Simulation summary

compound; space group; case; functional; remark; result
amorphous 1:1:4 indium-gallium-zinc oxide; -; "In atom (bonded to 5 O; 3.60 Å from the defect) at an O vacancy holding one H (charge +1; as H on metal; the missing O was bonded to 1 Ga and 3 Zn; nearest metals Ga at 1.7 Å, Zn at 1.9 Å, Zn at 2.5 Å, Zn at 2.6 Å and Zn at 3.2 Å)"; r2SCAN; "such values missed their lab check, which had only other elements; a learned potential made the glass; includes a lasting rearrangement of the glass"; "quadrupole coupling constant C_Q of ¹¹⁵In 162 MHz; quadrupole asymmetry parameter η 0.42"
C; Fd-3m; Pt on C's site, charge -1, 3 unpaired electrons, no free-carrier scattering, 1e20 defects/cm³; PBEsol (partly with r2SCAN force constants) + T-matrix and Boltzmann transport; "the same calculation in r2SCAN missed its lab check on dopants that give free carriers; leaves out scattering by the defect's spin or reorientation; from a small supercell, whose images affect the defect strongly"; "relative reduction in κph (300 K) 81 %; added lattice thermal resistivity Δ(1/κL) at 300 K 1.8 m K/kW"
the aqueous equilibrium [VOF3(H2O)2] ⇌ [VOF3(OH)(H2O)]⁻ + H⁺; -; -; ωB97M-V/C-PCM//B3LYP-D4 with no outer waters and a literature proton hydration energy; the same calculation in ωB97M-V/SMD missed its lab check; pK_a at 25 °C -1.4
otherwise H-covered Si(001)-2×1; -; reaction SiH3Cl(g) → SiH3* + Cl* (dissociative adsorption) at the two atoms of one dimer (bare Ge and bare Ge), 2.36 nm² cell; transition-state theory on r2SCAN+rVV10; this method missed its lab check on barriers; "decadic logarithm of the rate per available site in 1/s, from the gas phase over the barrier, at 1 Torr and 400 °C 1.8; decadic logarithm of the rate per available site in 1/s, from the gas phase over the barrier, at 1 Torr and 600 °C 1.9; decadic logarithm of the rate per available site in 1/s, from the gas phase over the barrier, at 1 Torr and 800 °C 2.0; decadic logarithm of the rate per available site in 1/s, from the gas phase over the barrier, at 1 Torr and 1000 °C 2.1; log10 of the rate coefficient in s⁻¹ for crossing the barrier out of the adsorbed state at 400 °C 9.2; log10 of the rate coefficient in s⁻¹ for crossing the barrier out of the adsorbed state at 600 °C 9.8"
ytterbium-doped HfO2 in the polar Pca2_1 phase, Yb on 6.25% of cation sites with compensating V_O on 1.56% of O sites; -; stress-free, one quasi-random Hf30Yb2O63 cell; HSE06; not checked against measurements; mean optical dielectric constant 4.36
amorphous In-Ga-Zn oxide (In:Ga:Zn = 4:1:1); -; "In atom (with a share of the trapped electrons; neighbours O at 2.11, 2.15, 2.17 and 2.31 Å; nearest metal In at 2.97 Å; 2.84 Å from the defect) at interstitial H (charge -1; as a hydroxyl; nearest metals In at 2.4 Å, Zn at 2.6 Å, In at 2.8 Å, In at 2.8 Å and In at 3.1 Å)"; r2SCAN; "such values missed their lab check, which had only other elements; a learned potential made the glass; metals trap two of the electrons, and in HSE06 such forms are almost never as stable as charge +1; includes a lasting rearrangement of the glass"; "quadrupole coupling constant C_Q of ¹¹⁵In 283 MHz; quadrupole asymmetry parameter η 0.22"
amorphous InGaZnO4 (a-InGaZnO4); -; "Ga atom (bonded to 4 O; 3.93 Å from the defect) at an O vacancy holding two H (charge 0; as two H on metals; the missing O was bonded to 1 In, 1 Ga and 1 Zn; nearest metals Ga at 1.9 Å, Zn at 2.3 Å, In at 2.5 Å, Ga at 2.8 Å and Ga at 3.1 Å)"; HSE06 on r2SCAN geometries; "such values missed their lab check; a learned potential made the glass; includes a lasting rearrangement of the glass"; ⁷¹Ga quadrupolar coupling constant C_Q -18.7 MHz
a-SiCN:H with 21 at.% H (modeled as Si46N32C26H28); -; reaction Si-N + HF → Si-F + H-N of one molecule with one Si-N bond, at one 1.79 Å bond picked for a low product, with the attacked Si bonded to 1 H and 3 N, and the leaving N to 3 Si at angles of 89° and 120° to the bond; transition-state theory on r2SCAN+rVV10; "not checked against measurements; the glass is a bond-switching model; this glass's gap and easiest reactions may be those of defects; may be several orders of magnitude too high; the highest of 2 saddles; no tunnelling or back reaction"; "decadic logarithm of the rate coefficient in s⁻¹ for a molecule in the site neighbouring the bond at 25 °C -0.8; log10 of the rate in s⁻¹, normalized per bond, at the equilibrium gas loading for 1 bar and 25 °C -0.8"
amorphous In-Ga-Zn oxide (In:Ga:Zn = 3:1:2); -; "O atom (bonded to 2 In and 2 Zn; 3.29 Å from the defect) at interstitial H (charge -1; as a hydroxyl; nearest metals Zn at 2.4 Å, Zn at 2.4 Å, Zn at 2.6 Å, In at 2.6 Å and In at 2.7 Å)"; r2SCAN; "such values missed their lab check; a learned potential made the glass; it may ionize in a larger cell; metals trap two of the electrons, and in HSE06 such forms are almost never as stable as charge +1"; "¹⁷O C_Q 3.24 MHz; quadrupole asymmetry parameter η 0.57"
isolated Ga⁰–Se⁰ atom pair; -; lowest electronic state found, the interaction energy over the bare nuclei's repulsion; scalar-relativistic r2SCAN; not checked against measurements; "screening function at an interatomic distance of 1.2 Å 0.00332; screening function at an interatomic distance of 1.3 Å 0.00222; screening function at an interatomic distance of 1.4 Å 0.00141; screening function at an interatomic distance of 1.5 Å 0.000809; screening function at an interatomic distance of 1.6 Å 0.000371; screening function at an interatomic distance of 1.8 Å -0.000167"
amorphous 3:2:1 indium-gallium-zinc oxide; -; "Ga atom (with a share of the trapped electrons; neighbours O at 1.87, 1.91 and 1.93 Å; nearest metal In at 2.68 Å; 1.56 Å from the defect) at an O vacancy holding one H (charge -1; as H on metal; the missing O was bonded to 3 In and 1 Ga; nearest metals Ga at 1.6 Å, In at 1.7 Å, In at 2.3 Å, In at 2.5 Å and Ga at 3.7 Å)"; r2SCAN ΔSCF; "not checked against measurements; a learned potential made the glass; it may ionize in a larger cell; metals trap two of the electrons, and in HSE06 such forms are almost never as stable as charge +1; without the cell's charged background, about 0.2 eV higher per unit of positive charge"; core-electron binding energy shift ΔCEBE of Ga 2p from the Ga mean in the defect-free film -0.91 eV
one Co atom on free-standing monolayer 1H-MoSe2 with one Se vacancy in the upper face; -; at the transition state for passing through; r2SCAN+rVV10; -; "z coordinate relative to the sheet's mid-plane -1.07 angstrom; QTAIM charge of Co 0.23 e; Hirshfeld spin moment of Co 0.06 μ_B; total magnetization 1 μ_B; d_min(Co–Mo) 2.08 angstrom; d_min(Co–Se) 2.23 angstrom"
a-TiO2 with an OH site density of 4.1 sites/nm²; -; "reaction Ru(tmm)(CO)3 → Ru(tmm)(CO)2* + CO (Ru(tmm)(CO)3 = tricarbonyl(trimethylenemethane)ruthenium) at a full inhibitor layer of trimethoxy(propyl)silane (bound by Si(nPr)(OMe)3 + H* → SiC5H13O2* + CH4O; 2.0 per nm²), 1.46 nm² cell"; HSE06-D3(BJ)//r2SCAN+rVV10; "not checked against measurements; one patch of a glass that a learned potential made"; "ETS − E(separated reactants) 1.25 eV; surface reaction barrier starting from the adsorbed state 1.95 eV; shift of the transition-state energy by the inhibitor, inhibited less uninhibited surface, each at its best site 0.45 eV; adsorbed-product state energy with respect to the isolated reactants 0.77 eV; reaction energy from the separated reactants to the separated products 1.02 eV"
Al; Fm-3m; in shear on (111) along [-1-12], other stresses relaxed; RPBE; "the same calculation in r2SCAN missed its lab check; in r2SCAN an instability sets in before the peak"; τ_ideal (true shear stress, first peak) 4.66 GPa
CsCl-type AgLa; Pm-3m; r2SCAN structure; LAK; the lattice has imaginary phonons at 295 K in one or more functionals; vF (Fermi-surface average) 6.12 ×10⁵ m/s
CH2CHCH2* → CH2CHCH* + H* on Ni(111); -; -; r2SCAN+rVV10//rev-vdW-DF2; not checked against measurements; ΔEr (each adsorbed species calculated separately) 0.01 eV